compound & symmetry & system & theory & mean outward relaxation of the nearest neighbours around the defect [Å] & maximum host-atom displacement [Å] \\
\hline
MoZrS4 & P-6m2, no. 187 & neutral missing S atom (v(S)) (next to 3 Zr), 24-atom cell & PBE+D3(BJ) & 0.160 & 0.350 \\
AlZnScO4 & R3m, no. 160 & neutral missing Al atom (v(Al)), 28-atom cell & DFT-PBEsol & 0.260 & 0.850 \\
α-germanium monotelluride & - & neutral missing Te atom (v(Te)), 32-atom cell & DFT-PBEsol & -0.196 & 0.668 \\
rock-salt ScN & Fm-3m & neutral Sc vacancy, 32-atom cell & DFT-PBE & 0.128 & 0.128 \\
rhombohedral antimony(III) selenide & - & neutral missing Se atom (v(Se)) (6-fold site), 35-atom cell & PBE+D3(BJ) & -0.135 & 0.158 \\
InGaN2 & P3m1 & neutral N vacancy (next to 1 Ga and 3 In), 36-atom cell & DFT-PBEsol & -0.081 & 0.167 \\
Ni3ZnO4 & R-3m, no. 166 & neutral missing Ni atom (v(Ni)), 32-atom cell & DFT-PBEsol & 0.178 & 0.216 \\
MoWSi4 & Cmmm, no. 65 & neutral missing W atom (v(W)), 36-atom cell & DFT-PBEsol & -0.043 & 0.079 \\
Li2Zn & Cm & neutral Li vacancy (site 1 of 2), 27-atom cell & DFT-PBE & -0.035 & 0.095 \\
Al2Se3 & Cc & neutral Se vacancy (site 1 of 3), 30-atom cell & DFT-PBEsol & -0.395 & 0.510 \\
RhNiAs & P4/nmm & neutral As-on-Rh antisite, 24-atom cell & DFT-PBEsol & 0.037 & 0.157 \\
Si3GeSn2 & P3m1 & neutral Ge-on-Si antisite (next to 3 Si and 1 Sn), 24-atom cell & DFT-r2SCAN & 0.042 & 0.043 \\
Mg2GeSiO6 & R3, no. 146 & neutral missing Mg atom (v(Mg)) (site 2 of 2), 40-atom cell & DFT-PBEsol & 0.078 & 0.127 \\
SnZn2GeN4 & Pc, no. 7 & neutral missing N atom (v(N)) (site 4 of 4), 32-atom cell & DFT-PBE & 0.051 & 0.250 \\
half-Heusler PtTiGe & - & neutral missing Pt atom (v(Pt)), 24-atom cell & DFT-PBE & -0.140 & 0.203 \\
GeSi4 & Imma, no. 74 & neutral missing Si atom (v(Si)) (site 2 of 4), 30-atom cell & DFT-r2SCAN & -0.119 & 0.184 \\
TaW2MoSe8 & Pmm2 & neutral W-on-Se antisite (site 1 of 4), 24-atom cell & r2SCAN+rVV10 & -0.059 & 0.099 \\
aluminum antimonide (AlSb) & I-4m2, no. 119 & neutral Sb-on-Al antisite defect (Sb(Al)), under +1.6% of biaxial strain in the (001) plane, 54-atom cell & DFT-PBEsol & 0.244 & 0.244 \\
cubic perovskite lithium barium hydride & - & neutral missing H atom (v(H)), 40-atom cell & DFT-PBEsol & 0.059 & 0.059 \\
VCrO3 & R3c, no. 161 & neutral missing Cr atom (Va(Cr)), 40-atom cell & DFT-PBEsol & 0.083 & 0.129 \\
PdTiSi2 & Pmc2_1, no. 26 & neutral missing Si atom (v(Si)) (next to 3 Pd, 2 Si and 4 Ti), 32-atom cell & DFT-PBEsol & -0.054 & 0.358 \\
Zn4CdO5 & Cm, no. 8 & neutral missing O atom (v(O)) (site 4 of 5), 30-atom cell & DFT-PBE & -0.155 & 0.198 \\
half-Heusler PtMgSb & F-43m, no. 216 & neutral Sb-on-Pt antisite defect (Sb(Pt)), 24-atom cell & DFT-PBE & 0.228 & 0.231 \\
AlMo6Si & Pm-3, no. 200 & neutral missing Al atom (v(Al)), 32-atom cell & DFT-PBE & -0.048 & 0.049 \\